Computed values

Crystal & Symmetry & System & Theory & Remark & Result \\
\hline
amorphous ternary oxide containing indium and gallium in a mole ratio of 1 to 1 & - & In atom (bonded to 6 O; 3.15 Å from the defect) at an O vacancy (charge +2; the missing O was bonded to 3 In; nearest metals In at 1.9 Å, In at 2.3 Å, In at 2.4 Å, In at 3.1 Å and Ga at 3.2 Å) & r2SCAN & not checked against measurements; a learned potential made the glass; without the cell's charged background, about 0.2 eV higher per unit of positive charge; with the core hole its sign may differ & ΔE$_{B}$(In 1s, initial state) with respect to the pristine-film In average -0.06 eV; In 1s binding energy shift without final-state effects, relative to the same atom in the absence of the defect -0.01 eV \\
Cl-covered Si$_{0.5}$Ge$_{0.5}$(100)-(2×1) in which both atoms of every dimer carry one Cl each & - & reaction Cl* + Si2H6 → H* + SiH2(SiH3)Cl, 1.22 nm² surface unit cell & r2SCAN+rVV10 & this method missed its lab check on barriers; a lower path may exist; a lower, reacted state exists; one random arrangement of the alloy & E$_{a}$ from the adsorbed state 1.42 eV \\
monoclinic HfZrO$_{4}$ & Pc, No. 7 & germanium substituting for hafnium, polar orthorhombic, layer-by-layer Hf/Zr ordering on (001), defect charge -2 & r2SCAN & such values missed their lab check, which had only other elements & mean initial-state Zr 3d binding energy shift of 2 atoms at 3.4 Å from the defect centre, relative to the pristine crystal -0.34 eV; mean initial-state Zr 3d binding energy shift of 2 atoms at 3.5 Å from the defect centre, relative to the pristine crystal -0.32 eV; Hf 4f binding energy shift relative to defect-free bulk in the initial-state approximation (single atom 3.6 Å from the defect centre) -0.31 eV; mean initial-state Zr 3d binding energy shift of 2 atoms at 3.6 Å from the defect centre, relative to the pristine crystal -0.36 eV; mean initial-state Hf 4f binding energy shift of 2 atoms at 3.7 Å from the defect centre, relative to the pristine crystal -0.47 eV; Zr 3d binding energy shift relative to defect-free bulk in the initial-state approximation (single atom 4.0 Å from the defect centre) -0.41 eV \\
cubic HfB$_{12}$ & Fm$\bar{3}$m, No. 225 & r2SCAN-optimized geometry & PBEsol + Boltzmann transport with a constant relaxation time & the same calculation in r2SCAN missed its lab check on Hall coefficients for a constant mean free path & normal Hall coefficient at 295 K (low field, negative for n-type conduction) -2.43 ×10⁻¹⁰ m³/C \\
N vacancy near the SiO$_{2}$/Si$_{3}$N$_{4}$ interface & - & distance to interface 1 = 3.1 Å, in a-Si$_{3}$N$_{4}$, Si coordination number 3 & HSE06 & one site in one model; a metastable level; the glass itself may hold the carrier; this method missed its lab check; includes rebonding & vertical charge transition level above the VBM of amorphous Si$_{3}$N$_{4}$ (charge +2 → +1) 2.63 eV; Franck-Condon shift in the final state of the +2 → +1 charge transition 2.42 eV; mass-weighted structural difference between the equilibrium geometries in charge states +2 and +1 7.2 amu^½ Å \\
gaseous Co(CO)(NCMe) & - & name: (acetonitrile)(carbonyl)cobalt & ωB97M-V//ωB97X-D3(BJ) & not checked against measurements & adiabatic ionisation potential (AIP) 5.48 eV \\
Ti(NH$_{2}$)F$_{3}$ on N/Ti-terminated TiN(100) & - & - & r2SCAN+rVV10//rev-vdW-DF2 & the same calculation in rev-vdW-DF2 missed its lab check & formation energy referenced to solid Ti and gas-phase HF, NH$_{3}$ and H$_{2}$ -8.80 eV \\
ScPtIn & P-62m & r2SCAN structure & r2SCAN with spin–orbit coupling + Boltzmann transport with a constant mean free path & the same calculation in r2SCAN missed its lab check; so anisotropic that a polycrystal's value can lie far from the mean & 295 K Hall concentration (unsigned, from the mean Hall coefficient) 1.26 ×10²² cm⁻³; Hall mobility μ$_{H}$ at 295 K per nanometer of mean free path 2.78 cm²/Vs \\
the gas-phase dissociative electron attachment e⁻ + Ir(O)H2 → Ir(O)H⁻ + H & - & - & PBE0-D3(BJ)//ωB97X-D3(BJ) & not checked against measurements & thermodynamic energy threshold E$_{thr}$ at 0 K 0.87 eV \\
bare monoclinic HfO2(-111) & - & ordered monolayer of the phosphonic acid C12H11O3P (R-PO(OH)2 → RPO3H* + H*, R = biphenyl-4-yl, H* on a surface anion), 4.58 molecules per nm², 2 per cell & BEEF-vdW on rev-vdW-DF2 geometries & not checked against measurements; a proton has passed between the heads, so the equation gives their average form & monolayer formation energy per molecule from the uncoated substrate and the vapor (negative values favorable) -2.17 eV \\
aluminum (111) surface, bare before adsorption, with 3.6 × 10¹⁴ S atoms/cm² adsorbed & - & surface unit cell of 0.83 nm² & r2SCAN+rVV10 & - & N$_{broken}$ (back bonds, per cell) 0.0 \\
single Co adatom on one pseudomorphic layer of Ti grown on Ta(110) & - & - & transition-state theory on r2SCAN+rVV10 with PBEsol's prefactor & not checked against measurements; functionals disagree on its spin; the added element's arrangement is assumed & k$_{hop}$ per path along the easiest direction (T = 25 °C) 16000 s⁻¹; k$_{hop}$ per path along the easiest direction (T = 100 °C) 650000 s⁻¹; k$_{hop}$ per path along the easiest direction (T = 250 °C) 4.5e+07 s⁻¹; k$_{hop}$ per path along the easiest direction (T = 400 °C) 4.7e+08 s⁻¹ \\
antipolar orthorhombic (Pbca) HfO2 with Sr on 3.12% of the cation sites and compensating vacancies on 1.56% of the O sites & - & clamped to the polar phase's (001) plane at -3% biaxial strain, in its own lowest orientation, one quasi-random Hf31SrO63 cell & r2SCAN+rVV10 & - & average effective coordination number of Sr 6.2; average bond length of Sr 2.449 Å; average effective coordination number of Hf 6.7; average bond length of Hf 2.122 Å; average effective coordination number of O 3.4; average bond length of O 2.121 Å \\
amorphous-phase SiO$_{2}$ & - & reaction Si-O + HF → Si-F + H-O of one molecule with one Si-O bond, transition state for one 1.62 Å Si–O bond chosen for a low TS energy, attacked Si bonded to 4 O, leaving O bonded to 2 Si with a bond angle of 128° & r2SCAN+rVV10 & a learned potential made the glass; the highest of 2 saddles & Bader atomic charge Q of the attacked silicon centre 3.27 e; net Bader charge on the departing O -1.56 e; net atomic charge of the molecule's F from Bader analysis -0.79 e; atoms-in-molecules (AIM) net charge of the transferred hydrogen 0.69 e \\
BH2Cl adsorbed on Ni(111) & - & - & optB88-vdW//rev-vdW-DF2 & the same calculation in rev-vdW-DF2 missed its lab check & binding energy to the surface (negative if bound) -1.76 eV; formation energy referenced to gas-phase BH$_{3}$, HCl and H$_{2}$ -2.72 eV \\
gas-phase reaction TaF4(OEt) → TaF3(OEt) + F & - & - & a collision-limit estimate on ωB97M(2)//PBE0-D3(BJ) & not checked against measurements & maximum possible log10 k∞ at 200 °C, k∞ in s⁻¹ -47.1; maximum possible log10 k∞ at 300 °C, k∞ in s⁻¹ -35.9; maximum possible log10 k∞ at 400 °C, k∞ in s⁻¹ -28.0 \\
diamond cubic Si & Fd$\bar{3}$m, No. 227 & substitutional gallium next to a carbon interstitial defect, spin state with total moment 0 μB for defect charge +1 and 1 μB for defect charge 0, metastable form of the defect at charge 0 & HISS & it has rearranged away from the named sites; such values missed their lab check & vertical optical transition energy for electron ionization at q = 0 0.78 eV; vertical optical emission energy, defect to valence band, charge 0 before capture 0.64 eV \\
sapphire (Al$_{2}$O$_{3}$) & - & silicon substituting for aluminum, charge 0, spin 1/2, about C3 symmetry, nucleus: Al with 6 O at 1.92 Å, 2.81 Å from the atom with the most spin & DD-PBE0 on HSE06 geometries & this charge is never the stable one & ²⁷Al C$_{Q}$ 1.77 MHz; N↑ − N↓ in the atom's Voronoi cell 0.000 electrons \\
molecular N$_{2}$ at an interstitial site in a-Ga-Zn-O (Ga:Zn atomic ratio 2:1) & - & cavity-adjacent site, molecular η¹-N$_{2}$ when q = 0, terminal N not metal-coordinated, bound N at r(Zn–N) = 2.34 Å, E$_{C}$ − E$_{F}$ = 0, relative to N$_{2}$(g) & r2SCAN & a learned potential made the glass; not checked against measurements; without dispersion; one site in one model & formation energy at charge 0 0.51 eV \\
gas-phase reaction Rh(EtCp)(cod) + NH3 → Rh(NH2)(cod) + EtCpH & - & cod: 1,5-cyclooctadiene & transition-state theory on ωB97M(2)//PBE0-D3(BJ) & not checked against measurements; the saddle lies below the separated products; the barrier from the reactants' complex may be much higher & log10 of the pseudo-first-order rate constant in s⁻¹ at 100 Pa of co-reactant and 200 °C -17.1; log10 of the pseudo-first-order rate constant in s⁻¹ at 100 Pa of co-reactant and 300 °C -12.8; log10 of the pseudo-first-order rate constant in s⁻¹ at 100 Pa of co-reactant and 400 °C -10.6 \\
pair of neutral Ta and W atoms in vacuum & - & pair energy minus the sum of the isolated-atom energies, lowest state found & scalar-relativistic ωB97M-V & not checked against measurements & E$_{int}$ at R = 1 Å 258.9 eV \\
Sc+Ta co-substituted HfO$_{2}$ with the tetragonal P42/nmc structure (cation-site fractions: 12.5% Sc, 12.5% Ta) & - & unstressed, disorder represented by a single Hf$_{24}$Sc$_{4}$Ta$_{4}$O$_{64}$ quasirandom cell & HSE06 on r2SCAN+rVV10 geometries & not checked against measurements; the tetragonal cell is distorted, and is tetragonal only on average & computed band gap (counting any defect levels) 5.4 eV \\
gaseous TiCl3(NEt2) & - & name: trichloro(diethylamido)titanium & B2GP-PLYP-D3(BJ)//ωB97X-D3(BJ) & not checked against measurements & VIE 9.28 eV; vertical electron affinity 1.26 eV; electron affinity E(optimized neutral) − E(optimized anion) 1.83 eV; first VDE of the corresponding monoanion 2.15 eV \\
orthorhombic TiSi$_{2}$ & Fddd, No. 70 & migration of a lattice Si atom into a neighboring V_Si site, 2.79 Å hop along (0.5, -0.18, 0) in crystal coordinates, cell axes labeled in order of increasing length & RPBE & not checked against measurements & forward hop barrier 0.43 eV \\